When HfPtS$_4$ [P2/m] (-1% (100) biaxial strain) is calculated with PET-MAD-S 1.6+D3(BJ) (machine-learned potential), the mean atomic volume is 20.3 Å³ per atom.